Calculated properties

Rb₂MoWCl₁₂ (R3̄m), biaxial ε∥ = +1.5%, (0001) plane / GGA-PBEsol / spin polarisation near the Fermi level: 67.09 % / largest spin moment on one atom: 1.078 μB / energy relative to the unstrained cell: 0.505 meV/atom / mean in-plane stress, positive in tension: 0.272 GPa
CeIrAl₄Sn₂ (P4/mmm) / HSE / spin polarisation near the Fermi level: -7.91 % / largest spin moment on one atom: 0.980 μB
NbV3Se6Te2 (P3m1) / r²SCAN+D3(BJ) / spin polarisation near the Fermi level: 1.41 % / largest spin moment on one atom: 1.224 μB
MnTe2 (Fd-3m) / r²SCAN+rVV10 (remark: doubtful: differences from other cells or methods may come from unequal k-meshes, smearings or other settings) / spin polarisation near the Fermi level: 60.06 %
CaCrCoC2 (I-4m2), spins parallel / LDA (remark: doubtful: the run may have ended in a false, metastable or unconverged electronic or spin state) / spin polarisation near the Fermi level: -1.70 % / largest spin moment on one atom: 0.121 μB
ScCoF₆ (R3̄), same cell size and shape as TlCoF₆ / BEEF-vdW / spin polarisation near the Fermi level: -100 % / largest spin moment on one atom: 3.133 μB
CaCo2Ge2 (I4/mmm), on the lattice of CaCo2Sn2 / r²SCAN / spin polarisation near the Fermi level: -14.21 % / largest spin moment on one atom: 0.774 μB
UNi2P2 (I4/mmm) / GGA-PBEsol / spin polarisation near the Fermi level: 38.69 % / largest spin moment on one atom: 1.353 μB